Simulation summary

Q: What does PET-MAD-S 1.6 (machine-learned potential) give for Zn4SSe2Te (R3m)?
A: The atomic volume is 23.3 Å³ per atom.

Q: What does PBEsol give for Ti4Ge2SnPb (P2/m)?
A: The atomic volume is 19.0 Å³ per atom.